Simulation summary

[HSE06 hybrid DFT] (110) Y₃CuZn₂ surface in P4/mmm, no. 123, d_slab = 9.8 Å (remark: doubtful: it includes the strain energy of another functional's geometry): specific surface energy = 1.13 J/m²